Relaxed structures from a DFT study of the reaction O-H* + Zr(NEt2)4 → O-Zr(NEt2)3* + HNEt2 (first ligand exchange) on hydroxylated monoclinic ZrO2(-111), with 4.5 bridging OH per nm²

They can include metastable forms, forms that only their symmetry keeps from distorting, and reference structures, such as a clean host or a free molecule. Many lattices were held, and may come from another functional. Learned potentials proposed many of the starting structures, and made any amorphous part.

A free molecule (16 C, 40 H, 4 N and 1 Zr atoms), relaxed in r2SCAN+rVV10:
61
pbc="F F F"
Zr -0.124 0.123 0.049
C 2.944 0.335 2.869
C 2.504 1.181 1.675
N 1.83 0.419 0.642
C 2.707 -0.387 -0.202
C 3.518 0.411 -1.22
H 2.078 -0.153 3.327
H 3.648 -0.446 2.572
H 3.433 0.953 3.628
H 1.823 1.964 2.028
H 3.38 1.711 1.267
H 3.379 -1.006 0.413
H 2.088 -1.114 -0.756
H 2.851 0.92 -1.92
H 4.143 1.165 -0.734
H 4.178 -0.247 -1.793
C -2.673 -2.295 1.689
C -1.975 -2.229 0.333
N -0.568 -1.854 0.411
C 0.318 -2.934 0.813
C 0.617 -3.926 -0.309
H -3.716 -2.606 1.582
H -2.651 -1.31 2.163
H -2.179 -3.005 2.358
H -2.089 -3.19 -0.192
H -2.503 -1.495 -0.293
H -0.097 -3.478 1.676
H 1.261 -2.497 1.163
H 1.099 -3.418 -1.149
H -0.296 -4.395 -0.684
H 1.28 -4.723 0.039
C -0.803 2.702 2.939
C -1.132 1.309 2.406
N -1.544 1.27 1.014
C -2.782 1.97 0.748
C -3.373 1.599 -0.601
H -0.084 3.205 2.285
H -1.701 3.322 2.986
H -0.381 2.648 3.947
H -1.899 0.848 3.055
H -0.234 0.668 2.529
H -2.64 3.064 0.788
H -3.514 1.734 1.542
H -3.625 0.535 -0.635
H -4.284 2.171 -0.794
H -2.664 1.793 -1.41
C 0.31 2.722 -1.753
C 0.033 1.569 -2.708
N -0.306 0.341 -2.012
C -0.716 -0.722 -2.915
C 0.417 -1.307 -3.758
H -0.562 2.938 -1.127
H 0.562 3.63 -2.306
H 1.155 2.495 -1.092
H -0.8 1.85 -3.38
H 0.911 1.439 -3.364
H -1.511 -0.352 -3.588
H -1.16 -1.531 -2.324
H 0.051 -2.127 -4.382
H 1.21 -1.697 -3.113
H 0.859 -0.558 -4.42

A slab (16 C, 52 H, 4 N, 78 O and 37 Zr atoms), relaxed in r2SCAN+rVV10 with the first 45 atoms held:
187
Lattice="11.9703 0 0 -4.9808 11.1149 0 0 0 30" pbc="T T F"
H 0.136 2.003 6.001
H 6.455 5.707 6.001
H 0.808 9.414 6
H 7.439 2.71 6.131
H 1.79 6.416 6.131
H -3.862 10.115 6.135
O -0.314 2.757 6.399
O 6.005 6.461 6.4
O 0.357 10.167 6.4
O 7.946 3.331 6.665
O 2.297 7.037 6.664
O -3.355 10.739 6.665
O 10.665 0.424 7.316
O 5.014 4.129 7.315
O -0.636 7.834 7.316
O 4.15 0.677 7.63
O 8.146 0.699 7.563
Zr 9.684 2.355 7.648
O -1.501 4.382 7.631
O 2.496 4.404 7.561
Zr 4.033 6.059 7.648
O -3.154 8.109 7.562
O 4.819 8.087 7.63
Zr -1.617 9.764 7.648
Zr 3.741 2.632 8.046
Zr -1.91 6.337 8.046
Zr 4.411 10.042 8.046
Zr 6.226 0.108 8.101
Zr 0.575 3.813 8.1
Zr 6.894 7.518 8.101
O 1.75 2.014 8.175
O 8.07 5.719 8.178
O 2.42 9.424 8.178
Zr 0.501 0.4 8.405
Zr 6.821 4.106 8.405
Zr 1.17 7.811 8.405
O 5.89 2.14 8.743
O 0.24 5.845 8.743
O 6.559 9.55 8.743
O -0.659 2.231 9.026
O 5.661 5.936 9.027
O 0.01 9.641 9.027
O 8.57 3.07 9.241
O 2.919 6.775 9.241
O -2.731 10.48 9.24
O 3.79 2.998 9.995
O -1.845 6.722 9.99
O 4.466 10.429 9.982
O 6.675 0.201 10.318
O 1.036 3.896 10.328
O 7.352 7.593 10.308
O 0.246 0.318 10.545
O 6.562 4.019 10.546
O 0.91 7.723 10.551
Zr 5.557 2.032 10.847
Zr 6.229 9.44 10.838
Zr -0.087 5.739 10.857
O -1.404 4.174 11.014
O 4.919 7.873 11.023
O 4.244 0.46 11.052
Zr -0.285 2.339 11.168
Zr 6.037 6.041 11.17
Zr 0.394 9.752 11.187
Zr 8.617 3.559 11.258
Zr 2.97 7.257 11.255
Zr -2.68 10.953 11.281
O 9.738 1.736 11.411
O 4.083 5.427 11.407
O -1.553 9.134 11.447
Zr 8.425 0.166 11.576
Zr 2.773 3.859 11.598
Zr -2.871 7.557 11.573
O 1.778 1.853 11.906
O 8.104 5.583 11.884
O 2.462 9.287 11.858
O 7.3 1.998 12.113
O 1.653 5.697 12.121
O -4.005 9.391 12.073
O 4.547 2.903 12.446
O 5.216 10.329 12.421
O -1.103 6.595 12.463
O -0.238 2.827 13.194
O 6.085 6.486 13.193
O 0.474 10.234 13.218
O 8.98 3.658 13.394
O 3.347 7.366 13.392
O -2.348 11.026 13.494
O 8.106 0.05 13.679
O 2.431 3.748 13.701
O -3.183 7.463 13.686
Zr 1.499 1.759 14.032
Zr 7.83 5.477 14.024
Zr 2.218 9.179 14.002
O 0.924 7.586 14.241
Zr 7.786 2.089 14.322
O 6.585 3.879 14.301
Zr 2.104 5.788 14.325
Zr -3.558 9.441 14.298
O 0.26 0.165 14.362
Zr 4.585 3.257 14.389
Zr -1.06 7.011 14.416
Zr 5.245 10.664 14.372
O 6.404 8.856 14.678
O 9.835 1.53 14.799
Zr -1.356 3.556 14.785
O 4.174 5.209 14.803
Zr 4.963 7.255 14.783
O 5.853 1.492 14.852
O 0.181 5.219 14.889
O -1.496 9.021 14.92
Zr -0.576 10.981 14.875
O 3.311 1.718 15.069
O -2.33 5.472 15.088
O 3.97 9.187 15.151
O 1.163 9.907 15.729
O 0.392 2.616 15.772
O 6.735 6.323 15.763
O 8.665 3.151 16.041
O 2.996 6.854 16.026
H 0.888 3.312 16.22
H 7.272 6.974 16.235
H 8.213 3.903 16.445
H 2.561 7.632 16.398
O -3.554 9.571 16.381
H 1.689 10.403 16.364
H 7.495 9.614 16.671
H -1.296 6.59 16.937
H 6.499 1.051 17.077
H 2.362 1.328 17.127
H 4.714 2.624 17.071
H -0.618 8.225 17.071
H 0.158 0.479 17.158
N 3.975 0.024 17.381
H 5.677 10.729 17.596
H 1.038 6.502 17.686
C -0.95 7.356 17.663
C 3.215 1.224 17.803
H 3.264 3.399 17.754
C 3.961 2.562 17.862
C 11.56 0.11 18.02
H 8.094 5.736 17.971
C 6.393 0.676 18.099
H 9.684 4.983 18.15
H 0.465 9.858 18.125
H 10.459 1.961 18.176
C 0.164 10.902 18.272
H 7.295 0.114 18.367
C 0.256 6.777 18.4
H 5.112 8.732 18.4
Zr -2.574 9.76 18.383
N -2.063 7.772 18.503
H 6.494 7.65 18.641
H 6.367 1.554 18.746
C 8.882 5.494 18.692
H 2.796 1.076 18.822
C 11.096 1.334 18.809
H 4.486 2.696 18.81
N -4.58 10.27 18.765
H -0.009 5.877 18.961
H -0.011 1.926 19.131
H 0.672 7.503 19.105
C 5.83 8.364 19.142
H -0.154 10.981 19.32
H 8.476 4.786 19.42
C -2.585 6.752 19.395
H 10.522 1.059 19.697
C 6.641 9.508 19.753
H 5.264 7.82 19.904
H 8.563 7.199 19.966
H -1.828 6.462 20.144
H 5.968 10.162 20.33
N -2.15 10.124 20.427
H -0.728 8.619 20.496
H 7.353 9.099 20.482
H 1.419 0.513 20.627
H 3.708 1.577 20.936
C 2.195 0.042 21.238
C -1.13 9.386 21.164
H -0.274 10.035 21.423
C 3.148 1.119 21.758
H -3.314 10.715 22.1
H -2.504 8.097 22.243
H 2.591 1.908 22.27
C -1.621 8.711 22.444
H 3.875 0.716 22.469
H -0.839 8.063 22.851
H -1.884 9.435 23.22

A slab (16 C, 52 H, 4 N, 78 O and 37 Zr atoms), relaxed in r2SCAN+rVV10 with the first 45 atoms held:
187
Lattice="11.9703 0 0 -4.9808 11.1149 0 0 0 30" pbc="T T F"
H 0.136 2.003 6.001
H 6.455 5.707 6.001
H 0.808 9.414 6
H 7.439 2.71 6.131
H 1.79 6.416 6.131
H -3.862 10.115 6.135
O -0.314 2.757 6.399
O 6.005 6.461 6.4
O 0.357 10.167 6.4
O 7.946 3.331 6.665
O 2.297 7.037 6.664
O -3.355 10.739 6.665
O 10.665 0.424 7.316
O 5.014 4.129 7.315
O -0.636 7.834 7.316
O 4.15 0.677 7.63
O 8.146 0.699 7.563
Zr 9.684 2.355 7.648
O -1.501 4.382 7.631
O 2.496 4.404 7.561
Zr 4.033 6.059 7.648
O -3.154 8.109 7.562
O 4.819 8.087 7.63
Zr -1.617 9.764 7.648
Zr 3.741 2.632 8.046
Zr -1.91 6.337 8.046
Zr 4.411 10.042 8.046
Zr 6.226 0.108 8.101
Zr 0.575 3.813 8.1
Zr 6.894 7.518 8.101
O 1.75 2.014 8.175
O 8.07 5.719 8.178
O 2.42 9.424 8.178
Zr 0.501 0.4 8.405
Zr 6.821 4.106 8.405
Zr 1.17 7.811 8.405
O 5.89 2.14 8.743
O 0.24 5.845 8.743
O 6.559 9.55 8.743
O -0.659 2.231 9.026
O 5.661 5.936 9.027
O 0.01 9.641 9.027
O 8.57 3.07 9.241
O 2.919 6.775 9.241
O -2.731 10.48 9.24
O 3.795 3.011 9.992
O -1.85 6.725 9.992
O 4.475 10.444 9.978
O 6.68 0.202 10.317
O 1.035 3.899 10.323
O 7.355 7.597 10.31
O 0.245 0.319 10.548
O 6.567 4.026 10.545
O 0.907 7.722 10.549
Zr 5.557 2.035 10.846
Zr 6.235 9.439 10.84
Zr -0.094 5.741 10.855
O 4.247 0.465 11.034
O -1.409 4.171 11
O 4.914 7.868 10.99
Zr -0.278 2.338 11.174
Zr 6.036 6.049 11.163
Zr 0.388 9.757 11.186
Zr 8.621 3.561 11.256
Zr 2.97 7.258 11.25
Zr -2.682 10.962 11.282
O 9.748 1.729 11.437
O 4.091 5.431 11.42
O -1.552 9.137 11.441
Zr 8.426 0.159 11.569
Zr 2.772 3.86 11.594
Zr -2.87 7.571 11.589
O 1.789 1.87 11.899
O 8.098 5.591 11.892
O 2.453 9.288 11.851
O 7.304 2.002 12.107
O 1.652 5.694 12.116
O -3.998 9.392 12.079
O 4.554 2.908 12.443
O 5.165 10.24 12.424
O -1.113 6.59 12.466
O -0.21 2.893 13.182
O 6.103 6.565 13.193
O 0.463 10.235 13.221
O 8.988 3.672 13.392
O 3.345 7.362 13.385
O -2.292 11.05 13.451
O 8.113 0.054 13.682
O 2.446 3.753 13.705
O -3.174 7.499 13.717
O 0.206 0.199 14.021
Zr 1.523 1.753 14.035
Zr 7.844 5.497 14.017
Zr 2.214 9.18 13.985
O 0.925 7.584 14.222
Zr 7.785 2.094 14.306
O 6.593 3.901 14.292
Zr 2.1 5.789 14.315
Zr -3.553 9.532 14.332
Zr 4.599 3.271 14.386
Zr -1.063 7.015 14.418
Zr 5.251 10.685 14.356
O 5.87 1.487 14.825
O 9.845 1.537 14.785
Zr -1.338 3.567 14.756
O 4.185 5.236 14.808
Zr 4.959 7.252 14.776
O 0.188 5.211 14.896
O 6.491 8.924 14.901
Zr -0.605 10.989 14.882
O -1.469 8.994 14.976
O 3.337 1.75 15.066
O -2.329 5.474 15.096
O 3.988 9.164 15.114
O 1.175 9.9 15.722
O 0.383 2.573 15.76
O 6.728 6.313 15.769
O 8.642 3.129 16.048
O 2.96 6.853 16.034
H 7.262 7.033 16.13
O -3.207 10.556 16.078
H 0.898 3.247 16.221
H 1.701 10.453 16.307
H 11.604 0.205 16.43
H 8.173 3.881 16.432
H 2.499 7.634 16.368
H 5.268 2.535 16.798
H -0.254 8.125 16.811
H -0.959 6.484 16.868
H 5.083 10.588 17.032
H 6.905 9.231 17.143
H 3.85 3.571 17.17
H 6.871 0.879 17.276
H 2.673 1.602 17.347
C 6.066 11.003 17.319
N 4.196 0.176 17.406
C 4.486 2.753 17.532
C -0.727 7.385 17.469
H 8.288 5.802 17.586
H 10.081 1.746 17.664
C 3.652 1.488 17.831
H 4.458 8.595 17.846
Zr -2.541 9.96 17.839
N 6.876 9.904 17.92
H 1.214 6.614 18.015
N -1.953 7.964 18.006
H 5.698 7.35 18.075
H 0.55 9.826 18.053
C 10.819 1.118 18.173
H -2.154 5.132 18.157
C 6.575 0.575 18.288
H -0.235 1.702 18.272
C 0.301 10.861 18.308
H 4.996 3.129 18.422
C 8.946 5.724 18.455
C 0.301 6.952 18.515
C 5.177 8.183 18.562
H 7.395 0.001 18.733
H 3.479 1.45 18.916
H 6.476 1.5 18.859
C -2.626 7.102 18.974
C 6.162 9.241 19.038
H -0.064 6.126 19.131
H 10.437 0.886 19.171
H 8.423 5.167 19.239
H 0.556 7.783 19.181
H 8.44 7.621 19.317
H -0.064 10.855 19.348
H 4.61 7.765 19.398
H 1.132 1.125 19.576
H 5.652 10.013 19.618
H 6.906 8.805 19.711
H -2.009 6.969 19.879
N -2.723 10.53 19.862
C 1.466 0.503 20.411
H -1.413 8.993 20.373
H 0.541 0.127 20.886
C -2.008 9.764 20.878
H 3.122 1.79 21.006
C 2.184 1.405 21.416
H -1.273 10.4 21.401
H -3.613 8.414 21.463
H 1.548 2.257 21.669
C -2.896 9.097 21.927
H 2.418 0.883 22.347
H -3.463 9.832 22.505
H -2.287 8.521 22.63

A slab (16 C, 52 H, 4 N, 78 O and 37 Zr atoms), relaxed in r2SCAN+rVV10 with the first 45 atoms held:
187
Lattice="11.9703 0 0 -4.9808 11.1149 0 0 0 30" pbc="T T F"
H 0.136 2.003 6.001
H 6.455 5.707 6.001
H 0.808 9.414 6
H 7.439 2.711 6.131
H 1.79 6.416 6.131
H -3.862 10.115 6.135
O -0.314 2.757 6.399
O 6.005 6.461 6.4
O 0.357 10.167 6.4
O 7.946 3.331 6.665
O 2.297 7.037 6.664
O -3.355 10.739 6.665
O 10.665 0.424 7.316
O 5.014 4.129 7.315
O -0.636 7.834 7.316
O 4.149 0.677 7.63
O 8.146 0.699 7.563
Zr 9.684 2.355 7.648
O -1.501 4.382 7.631
O 2.496 4.404 7.561
Zr 4.033 6.059 7.648
O -3.155 8.109 7.562
O 4.819 8.087 7.63
Zr -1.617 9.764 7.648
Zr 3.741 2.632 8.046
Zr -1.91 6.337 8.046
Zr 4.411 10.042 8.046
Zr 6.226 0.108 8.101
Zr 0.575 3.813 8.1
Zr 6.894 7.518 8.101
O 1.751 2.014 8.175
O 8.07 5.719 8.178
O 2.42 9.424 8.178
Zr 0.501 0.4 8.405
Zr 6.821 4.106 8.405
Zr 1.17 7.811 8.405
O 5.89 2.14 8.743
O 0.24 5.845 8.743
O 6.559 9.55 8.743
O -0.659 2.231 9.026
O 5.661 5.936 9.027
O 0.01 9.641 9.027
O 8.57 3.07 9.241
O 2.919 6.775 9.241
O -2.731 10.48 9.241
O 3.791 3.006 9.992
O -1.842 6.712 9.984
O 4.471 10.422 9.992
O 6.681 0.204 10.318
O 1.032 3.891 10.323
O 7.351 7.609 10.311
O 0.253 0.317 10.546
O 6.554 4.013 10.542
O 0.905 7.719 10.547
Zr 6.215 9.447 10.836
Zr 5.556 2.036 10.85
Zr -0.083 5.729 10.852
O 4.244 0.464 11.019
O -1.404 4.166 11.023
O 4.916 7.879 11.024
Zr -0.288 2.334 11.181
Zr 6.028 6.04 11.167
Zr 0.408 9.739 11.165
Zr 8.615 3.549 11.26
Zr 2.96 7.276 11.28
Zr -2.662 10.978 11.275
O 9.736 1.727 11.414
O 4.085 5.431 11.42
O -1.564 9.136 11.447
Zr -2.868 7.545 11.548
Zr 8.418 0.15 11.599
Zr 2.771 3.863 11.595
O 1.773 1.863 11.917
O 8.087 5.569 11.868
O 2.464 9.292 11.86
O 7.3 1.996 12.119
O 1.643 5.699 12.11
O -4.003 9.405 12.105
O -1.121 6.58 12.448
O 4.529 2.891 12.45
O 5.258 10.335 12.457
O -0.244 2.796 13.217
O 6.085 6.523 13.19
O 0.454 10.229 13.157
O 8.983 3.665 13.405
O 3.318 7.355 13.41
O -2.338 11.062 13.49
O -3.206 7.438 13.635
O 8.109 0.055 13.691
O 2.422 3.77 13.693
Zr 7.821 5.478 14.02
Zr 1.518 1.776 14.069
Zr 2.148 9.229 14.105
O 0.874 7.573 14.223
Zr -3.577 9.443 14.186
Zr 7.776 2.09 14.329
O 6.576 3.89 14.276
Zr 2.075 5.805 14.323
Zr 4.569 3.284 14.395
Zr -1.099 7.004 14.393
Zr 5.271 10.668 14.41
O 0.313 0.141 14.499
O 5.831 1.529 14.819
O 9.834 1.523 14.816
Zr -1.358 3.56 14.801
O 4.159 5.238 14.815
Zr 4.949 7.246 14.775
O 6.505 8.857 14.807
O 0.136 5.219 14.867
Zr -0.484 10.963 14.855
O -1.69 8.975 15.009
O -2.359 5.496 15.129
O 4.025 9.172 15.13
O 3.277 1.816 15.154
O 1.1 9.947 15.644
O 0.365 2.617 15.791
O 6.695 6.27 15.77
O 2.941 6.862 16.043
O 8.643 3.154 16.053
H 0.888 3.227 16.324
H 7.206 6.914 16.276
H 8.182 3.917 16.426
H 2.49 7.628 16.42
H 3.425 0.903 16.768
O 3.881 0.053 16.922
H 3.272 10.829 16.963
H 5.247 2.825 17.144
H 3.984 4.075 17.343
H 0.47 7.883 17.387
H -2.059 8.948 17.364
H -3.775 9.256 17.383
H 0.984 10.176 17.365
H 8.875 6.798 17.597
C 4.854 3.604 17.812
H 8.873 1.075 17.916
H 5.617 4.382 17.913
C 8.361 0.111 17.978
C -2.93 8.921 18.023
H 6.507 1.166 18.15
H 2.108 3.354 18.32
H 2.584 8.79 18.404
N 1.073 10.27 18.403
H 1.486 1.722 18.484
C -3.185 7.477 18.454
C 0.646 7.86 18.469
H 4.01 10.538 18.547
C 6.986 0.291 18.61
H 1.056 6.881 18.729
H 7.792 7.34 18.894
C 1.602 8.972 18.861
H 6.469 9.54 18.883
C 2.113 2.471 18.984
H -0.324 7.968 18.966
H 11.866 0.129 19.097
N 3.47 1.954 19.106
N -2.705 9.852 19.118
Zr -1.038 11.065 19.108
C 4.495 2.988 19.168
H -2.449 7.159 19.199
H 5.404 2.562 19.617
C 6.848 10.274 19.601
H 7.064 0.479 19.687
H 4.186 3.791 19.857
H 1.751 9.01 19.945
C -3.746 9.879 20.135
H 0.472 3.241 20.185
C 1.483 2.845 20.323
H 6.126 10.338 20.421
H -3.826 8.904 20.644
H 2.075 3.603 20.844
H -0.472 8.876 20.919
H -3.438 10.595 20.906
H 1.424 1.965 20.97
N -0.522 10.941 21.143
H 4.347 1.84 21.604
C -0.288 9.618 21.709
H 6.761 1.175 21.924
H 0.768 9.48 22.005
C 4.613 0.906 22.107
C 6.011 1.036 22.709
H -2.227 9.406 22.659
H 3.888 0.796 22.931
C -1.172 9.259 22.903
H -1.024 8.211 23.179
H 6.292 0.151 23.286
H 6.061 1.897 23.382
H -0.938 9.866 23.78

A slab (16 C, 52 H, 4 N, 78 O and 37 Zr atoms), relaxed in r2SCAN+rVV10 with the first 45 atoms held:
187
Lattice="11.9703 0 0 -4.9808 11.1149 0 0 0 30" pbc="T T F"
H 0.136 2.003 6.001
H 6.455 5.707 6.001
H 0.808 9.414 6
H 7.439 2.711 6.131
H 1.79 6.416 6.131
H -3.862 10.115 6.135
O -0.314 2.757 6.399
O 6.005 6.461 6.4
O 0.357 10.167 6.4
O 7.946 3.331 6.665
O 2.297 7.037 6.664
O -3.355 10.739 6.665
O 10.665 0.424 7.316
O 5.014 4.129 7.315
O -0.636 7.834 7.316
O 4.149 0.677 7.63
O 8.146 0.699 7.563
Zr 9.684 2.355 7.648
O -1.501 4.382 7.631
O 2.496 4.404 7.561
Zr 4.033 6.059 7.648
O -3.155 8.109 7.562
O 4.819 8.087 7.63
Zr -1.617 9.764 7.648
Zr 3.741 2.632 8.046
Zr -1.91 6.337 8.046
Zr 4.411 10.042 8.046
Zr 6.226 0.108 8.101
Zr 0.575 3.813 8.1
Zr 6.894 7.518 8.101
O 1.751 2.014 8.175
O 8.07 5.719 8.178
O 2.42 9.424 8.178
Zr 0.501 0.4 8.405
Zr 6.821 4.106 8.405
Zr 1.17 7.811 8.405
O 5.89 2.14 8.743
O 0.24 5.845 8.743
O 6.559 9.55 8.743
O -0.659 2.231 9.026
O 5.661 5.936 9.027
O 0.01 9.641 9.027
O 8.57 3.07 9.241
O 2.919 6.775 9.241
O -2.731 10.48 9.241
O 3.791 3.006 9.992
O -1.842 6.711 9.984
O 4.472 10.422 9.992
O 6.681 0.204 10.318
O 1.032 3.891 10.323
O 7.351 7.609 10.312
O 0.253 0.317 10.546
O 6.554 4.013 10.542
O 0.905 7.719 10.547
Zr 6.215 9.446 10.835
Zr 5.556 2.036 10.851
Zr -0.083 5.728 10.852
O 4.244 0.463 11.019
O -1.404 4.165 11.022
O 4.916 7.878 11.023
Zr -0.288 2.334 11.181
Zr 6.028 6.04 11.167
Zr 0.408 9.739 11.165
Zr 8.615 3.548 11.26
Zr 2.959 7.275 11.28
Zr -2.662 10.978 11.275
O 9.736 1.727 11.413
O 4.085 5.431 11.419
O -1.564 9.136 11.446
Zr -2.868 7.545 11.548
Zr 8.418 0.15 11.598
Zr 2.771 3.863 11.595
O 1.772 1.862 11.917
O 8.086 5.569 11.869
O 2.465 9.291 11.858
O 7.3 1.996 12.119
O 1.643 5.698 12.11
O -4.003 9.405 12.105
O -1.122 6.58 12.448
O 4.529 2.89 12.451
O 5.259 10.335 12.457
O -0.244 2.797 13.218
O 6.085 6.523 13.191
O 0.454 10.229 13.157
O 8.983 3.665 13.405
O 3.317 7.354 13.409
O -2.337 11.062 13.489
O -3.206 7.438 13.636
O 8.11 0.055 13.689
O 2.422 3.769 13.694
Zr 7.821 5.478 14.021
Zr 1.519 1.776 14.069
Zr 2.15 9.227 14.102
O 0.874 7.572 14.223
Zr -3.577 9.443 14.185
Zr 7.776 2.089 14.329
O 6.576 3.889 14.276
Zr 2.075 5.804 14.323
Zr 4.569 3.283 14.397
Zr -1.099 7.003 14.394
Zr 5.272 10.668 14.409
O 0.314 0.142 14.497
O 5.832 1.528 14.819
O 9.834 1.523 14.814
Zr -1.358 3.56 14.801
O 4.159 5.237 14.814
Zr 4.949 7.245 14.775
O 6.507 8.857 14.808
O 0.136 5.219 14.867
Zr -0.484 10.963 14.856
O -1.69 8.976 15.011
O -2.358 5.495 15.129
O 4.026 9.17 15.126
O 3.278 1.812 15.155
O 1.104 9.946 15.642
O 0.365 2.617 15.791
O 6.694 6.269 15.77
O 2.941 6.861 16.043
O 8.643 3.152 16.054
H 0.886 3.223 16.329
H 7.202 6.915 16.276
H 8.183 3.916 16.426
H 2.49 7.627 16.42
H 3.437 0.899 16.783
O 3.901 0.053 16.928
H 3.347 10.773 16.946
H 5.254 2.854 17.131
H 3.973 4.083 17.346
H -2.061 8.978 17.346
H 1.033 10.172 17.347
H 0.497 7.879 17.408
H -3.77 9.311 17.463
H 8.859 6.838 17.561
C 4.854 3.625 17.805
C 8.433 0.087 17.948
H 8.952 1.045 17.86
H 5.606 4.416 17.9
C -2.899 8.943 18.047
H 6.588 1.164 18.082
H 2.134 3.331 18.311
C -3.155 7.489 18.443
H 2.624 8.778 18.416
N 1.134 10.281 18.383
H 1.536 1.688 18.457
C 0.669 7.88 18.491
H 4.073 10.527 18.544
C 7.057 0.297 18.566
H 1.061 6.901 18.776
H 7.841 7.348 18.921
C 1.643 8.984 18.865
C 2.145 2.445 18.969
H -0.301 8.017 18.98
N 3.51 1.95 19.106
H -2.391 7.135 19.142
H 6.566 9.555 19.088
Zr -0.953 11.072 19.113
C 4.52 2.997 19.162
N -2.6 9.835 19.159
H 0.017 0.129 19.361
H 7.132 0.511 19.639
H 5.44 2.577 19.593
C 6.994 10.25 19.817
H 4.214 3.792 19.862
H 1.786 9.039 19.949
H 0.479 3.191 20.15
C -3.572 9.824 20.243
C 1.49 2.8 20.301
H -3.629 8.827 20.711
H 6.324 10.276 20.682
H 2.069 3.557 20.839
H 1.424 1.913 20.939
H -0.483 8.887 20.975
H -3.209 10.502 21.024
N -0.442 10.962 21.158
H 6.426 1.896 21.532
H 3.956 1.755 21.756
C -0.386 9.64 21.77
C 4.576 0.932 22.132
H 1.776 9.512 22.055
C 5.965 1.497 22.44
H -1.272 9.495 22.416
C 0.852 9.312 22.607
H 6.64 0.745 22.85
H 0.843 8.256 22.894
H 4.107 0.596 23.073
H 5.891 2.318 23.162
H 0.879 9.902 23.526
